Simulation summary

Crystal	Space group	Method	Density of states at the Fermi energy [per eV per atom]
ScZr$_2$Fe intermetallic	Pnma, #62	r²SCAN	1.05
vanadium carbide (V$_3$C)	Pnma, #62	r²SCAN	0.80
La$_3$Mg$_2$Zn intermetallic	P4/mmm, #123	r²SCAN	0.97
barium tantalum sulfide (Ba$_3$Ta$_2$S$_7$)	Cmmm, #65	r²SCAN+rVV10	0.26
TiV$_5$Fe$_6$ intermetallic	Cmmm, #65	r²SCAN	0.69
CoNi$_2$ intermetallic	C2/c, #15	r²SCAN	0.87
La2Zn15In2	R-3m	r²SCAN	0.21
Sc6Ni16Al7	Fm-3m	r²SCAN	0.75
Y$_5$Ir$_4$Ag intermetallic	P4/mmm, #123	r²SCAN	0.32
PdAuBi	I4mm	r²SCAN	0.36
Mg$_3$IrZn$_2$ intermetallic	P2/m, #10	r²SCAN	0.28
zirconium cobalt arsenide (Zr$_3$Co$_4$As$_4$)	Pm, #6	r²SCAN	0.37
NiCuAuZn intermetallic	Pmmm, #47	r²SCAN	0.25
MnPtZn$_2$ intermetallic	Fm$\bar{3}$m, #225	r²SCAN	0.30
yttrium selenide (Y$_3$Se$_4$)	C2/m, #12	r²SCAN+rVV10	0.27
Y$_3$Mg$_2$Ga intermetallic	P$\bar{3}$m1, #164	r²SCAN	0.81
titanium tin antimonide (Ti$_5$SnSb$_2$)	I4/mcm, #140	r²SCAN	0.88
La3InAl	Cmcm	r²SCAN	0.57
molybdenum iron rhodium nitride (Mo$_6$Fe$_3$RhN$_2$)	P2$_1$, #4	r²SCAN	0.66
Au3GeSb2	I4/mmm	r²SCAN	0.44
zirconium platinum arsenide (Zr$_6$PtAs$_2$)	P$\bar{6}$2m, #189	r²SCAN	0.63
niobium zinc germanide (Nb$_4$ZnGe)	P4/mcc, #124	r²SCAN	0.58
chromium tin oxide (CrSnO$_4$)	I$\bar{4}$m2, #119	r²SCAN+U	0.054
Ti$_2$PdZn intermetallic	I4/mmm, #139	r²SCAN	0.79
Ca$_5$PtAg$_4$ intermetallic	P4/mmm, #123	r²SCAN	0.63
cobalt aluminum iridium oxide (CoAlIrO$_6$)	P$\bar{3}$1c, #163	r²SCAN+U	0.14
nickel platinum oxide (NiPt$_{12}$O$_{16}$)	P$\bar{1}$, #2	r²SCAN+U	0.33
thallium copper sulfide (Tl$_2$CuS$_6$)	C2/c, #15	r²SCAN+rVV10	0.32
Fe$_2$RhPd$_2$ intermetallic	C2/m, #12	r²SCAN	0.59
ScRhInAl4	P4/mmm	r²SCAN	0.28
Sc$_3$Pt$_2$Ga$_4$ intermetallic	C2/m, #12	r²SCAN	0.29
AgAuSn intermetallic	R$\bar{3}$m, #166	r²SCAN	0.28